[SCAN+rVV10] La3P2 [R-3m] (remark: doubtful: it includes the strain energy of another functional's geometry): E_form = -1.38 eV atom⁻¹
[r2SCAN] orthorhombic Ca2Ir2Ni [Immm], (100) slab, 10.8 Å thin film: work function Φ = 3.31 eV
[PBEsol] monoclinic Ba2Pt2In [C2/c]: bulk modulus K = 61 GPa
[HSE06] orthorhombic ZrPt6Zn5 [Cmmm], (010) slab, 18.0 Å thin film: N(E) within ~0.2 eV of EF = 0.308 states/eV per atom
[PBEsol] A-type diplutonium trioxide, H_i⁰, supercell of 30 atoms: cell spin magnetic moment = 59 μ_B, highest spin moment of any atom = 4.141 μ_B
[r2SCAN] tetragonal BaGaSbF [P4/nmm], (100) slab, 7.2 Å thin film: surface energy σ = 0.42 J m⁻²
[PET-OMAD-S (machine-learned potential)] orthorhombic Au5Ag2Al [Pbam] (remark: without LO-TO splitting): top zone-centre optical mode = 254 cm⁻¹
[r²SCAN+rVV10] orthorhombic Ti3CrN4 [Pmmm], W_Ti (site 2 of 2), substitution level 1/12: energy of substitution = 3.83 eV
[PBEsol] ramsdellite TiO2 [Pnma], Ca substituting for Ti, 25% Ca: mean dopant–neighbour distance over the 6 closest atoms = 2.297 Å, per-atom volume change ΔV/V0 = 16.73 %
[rev-vdW-DF2] Sr4Mg3 [P6/mmm]: N(E) within ~0.4 eV of EF = 1.121 states/eV per atom
[r²SCAN+rVV10] monoclinic RhCo3Ni2 [Pm]: N(E) within ~0.4 eV of EF = 0.843 states/eV per atom, spin polarization P close to the Fermi level = -63.55 %, highest spin moment of any atom = 2.039 μ_B
[HSE06] monoclinic Rb2Ag2ZrSe2Te2 [C2], Te_Ag⁰ (site 2 of 2), supercell of 36 atoms: calculated largest energy gap near the Fermi level = 1.274 eV, calculated E_gap (HOMO-LUMO) = 0.428 eV, cell spin magnetic moment = 1 μ_B, highest spin moment of any atom = 0.173 μ_B
[PBEsol] tetragonal ordered Sn0.2Ge0.8 [I4_1/a], In_Sn, substitution level 1/6: energy of substitution = 0.37 eV
[HSE06] tetragonal Ca3MgIn4 [P4/mmm], (110) slab, 10.5 Å thin film (remark: doubtful: it includes the strain energy of another functional's geometry): surface energy σ = 0.57 J m⁻²
[SevenNet-l3i5 (machine-learned potential)] hexagonal Ta3V3Si2Ge [P-6]: E_form = -0.51 eV atom⁻¹
[HISS] monoclinic TiSn3S4Te4 [Cm], V_S⁰ (site 3 of 3), supercell of 24 atoms: calculated largest energy gap near the Fermi level = 0.522 eV, calculated E_gap (HOMO-LUMO) = 0.522 eV
[r2SCAN] hexagonal La3NiSn [P6_3/mmc]: lattice parameter a = 7.553 Å, unit-cell edge length c = 5.794 Å
[r²SCAN+rVV10] FeNiGa2 [P4/mmm], Si substituting for Ga, 1 in 16: energy of substitution = -0.27 eV
[HSE06] tetragonal Co6HfZr2Si6 [I4/mmm], Bi_Si (site 1 of 3), x_Bi = 8.33%: N(E) within ~0.4 eV of EF = 0.299 states/eV per atom
[HSE06] rhombohedral ordered In0.25Al0.75As0.5Sb0.5 [R3m]: calculated smallest valence-to-conduction band gap at the same k-point = 1.078 eV
[mBEEF] hexagonal SrLaIn [P6_3/mmc] (remark: doubtful: it includes the strain energy of another functional's geometry): E_form = -0.46 eV atom⁻¹
[HSE06] trigonal molybdenum mononitride [P31c], Pt_Mo (site 1 of 2), substitution level 1/24 (remark: doubtful: the cells may differ in a second way, such as a distortion that only some of them made, so their differences needn't come from the stated change): N(E) within ~0.4 eV of EF = 0.248 states/eV per atom
[LDA] rhombohedral Hf6Zn5CoN2 [R-3m], dopants far apart (remark: doubtful: it includes the strain energy of another functional's geometry): pair interaction energy (negative = attractive) = -0.171 eV
[PBEsol] hexagonal Cr4GeC2As [P-6m2], Si_C, substitution level 1/8: lattice parameter a = 3.016 Å, unit-cell edge length c = 11.46 Å, mean dopant–neighbour distance over the 6 closest atoms = 2.257 Å, per-atom volume change ΔV/V0 = 3.753 %
[PBEsol+DMFT] cubic Ba4FeBi3O12 [Im-3m]: largest local d moment surviving at long times in the paramagnet = 4.384 μ_B, largest instantaneous d-shell magnetic moment = 4.460 μ_B
[r²SCAN+D3(BJ)] C3N2H4I [C2/m], sheet, 1 layer: VBM depth below vacuum = 5.77 eV
[HISS] tetragonal Hf5Rh4Cu [P4/mmm], (110) slab, 6.9 Å thin film: N(E) within ~0.2 eV of EF = 0.411 states/eV per atom
[LDA] Pd16Te15Cl [P-6m2]: N(E) within ~0.4 eV of EF = 0.543 states/eV per atom
[r²SCAN+D3(BJ)] monoclinic RbNaMgO2 [C2/c], (001) slab, 9.3 Å thin film: electron affinity χ = 1.46 eV
[HSE06] hexagonal CsNiI3 [P6_3/mmc] (remark: not the ground state): highest spin moment of any atom = 1.559 μ_B
[r2SCAN] hexagonal V5BGe3 [P6_3/mcm], Pb_Ge, x_Pb = 8.33%: lattice parameter a = 7.366 Å, unit-cell edge length c = 4.937 Å, mean dopant–neighbour distance over the 13 closest atoms = 2.811 Å, per-atom volume change ΔV/V0 = 2.210 %
[r²SCAN+SOC] hexagonal Sc2RuAl3 [P6_3/mmc], (10-10) slab, 4.6 Å thin film: calculated energy band gap = 0.00 eV